First-principles data

Within DFT-PBEsol, SrMoFeP2 (I-4m2) is found to have a formation energy of -0.73 eV atom⁻¹.